Computed values

Sc₄GaGeN₂ (P-6m2)
functional: r²SCAN
real relative permittivity (n² − k²) at 633 nm: -0.82
imaginary permittivity ε″ at 633 nm: 12

BaHg₄F₁₂ (Im-3m)
functional: r²SCAN
real relative permittivity (n² − k²) at 633 nm: 0.22
imaginary permittivity ε″ at 633 nm: 0.50

La2ZnSi (Fm-3m)
functional: r²SCAN
real relative permittivity (n² − k²) at 633 nm: 2.1
imaginary permittivity ε″ at 633 nm: 19

La₂ZrPt₃Ge₄ (P-4m2)
functional: r²SCAN
real relative permittivity (n² − k²) at 633 nm: 0.92
imaginary permittivity ε″ at 633 nm: 20

LaPd₂Al₉ (I4₁/amd)
functional: r²SCAN
real relative permittivity (n² − k²) at 633 nm: -11
imaginary permittivity ε″ at 633 nm: 25

La2PdAu3In4 (P-4m2)
functional: r²SCAN
real relative permittivity (n² − k²) at 633 nm: -8.2
imaginary permittivity ε″ at 633 nm: 14

Sc₅Ni₄Zn (P4/mmm)
functional: r²SCAN
real relative permittivity (n² − k²) at 633 nm: 0.03
imaginary permittivity ε″ at 633 nm: 7.0

Sr₂Ga₅Sn (Cmcm)
functional: r²SCAN
real relative permittivity (n² − k²) at 633 nm: 3.1
imaginary permittivity ε″ at 633 nm: 26

Sr2Ca3Rh2 (C2/m)
functional: r²SCAN
real relative permittivity (n² − k²) at 633 nm: -2.6
imaginary permittivity ε″ at 633 nm: 14

CaAgIn₄ (Cmcm)
functional: r²SCAN
real relative permittivity (n² − k²) at 633 nm: -18
imaginary permittivity ε″ at 633 nm: 25

Au₃Bi (P6₃/mmc)
functional: r²SCAN
real relative permittivity (n² − k²) at 633 nm: -12
imaginary permittivity ε″ at 633 nm: 24

Rh2PdZn4 (I4/mmm)
functional: r²SCAN
real relative permittivity (n² − k²) at 633 nm: -1.9
imaginary permittivity ε″ at 633 nm: 21

Hf2FePd (P4/mmm)
functional: r²SCAN
real relative permittivity (n² − k²) at 633 nm: -0.63
imaginary permittivity ε″ at 633 nm: 16

CuAu₅Ga₂ (Pbam)
functional: r²SCAN
real relative permittivity (n² − k²) at 633 nm: -16
imaginary permittivity ε″ at 633 nm: 20

BaIr₂GeB (I4mm)
functional: r²SCAN
real relative permittivity (n² − k²) at 633 nm: 4.9
imaginary permittivity ε″ at 633 nm: 12

MoZn₂ (Fd-3m)
functional: r²SCAN
real relative permittivity (n² − k²) at 633 nm: 5.5
imaginary permittivity ε″ at 633 nm: 25

Y2MgIn2 (P4/mbm)
functional: r²SCAN
real relative permittivity (n² − k²) at 633 nm: -3.2
imaginary permittivity ε″ at 633 nm: 13

CaNi₄P₂ (R-3m)
functional: r²SCAN
real relative permittivity (n² − k²) at 633 nm: -3.3
imaginary permittivity ε″ at 633 nm: 14

La₃Ni₂Cu₃ (Cmcm)
functional: r²SCAN
real relative permittivity (n² − k²) at 633 nm: -4.8
imaginary permittivity ε″ at 633 nm: 19

BaPdGe₃ (Cmcm)
functional: r²SCAN
real relative permittivity (n² − k²) at 633 nm: -1.4
imaginary permittivity ε″ at 633 nm: 14

ZrNb₂Tc₃ (P4/mmm)
functional: r²SCAN
real relative permittivity (n² − k²) at 633 nm: 22
imaginary permittivity ε″ at 633 nm: 47

CrCoAs (P-62m)
functional: r²SCAN
real relative permittivity (n² − k²) at 633 nm: 12
imaginary permittivity ε″ at 633 nm: 21

Ni₃Al₅ (C2/c)
functional: r²SCAN
real relative permittivity (n² − k²) at 633 nm: -3.1
imaginary permittivity ε″ at 633 nm: 28

FeRhAu2 (P4mm)
functional: r²SCAN
real relative permittivity (n² − k²) at 633 nm: -8.0
imaginary permittivity ε″ at 633 nm: 23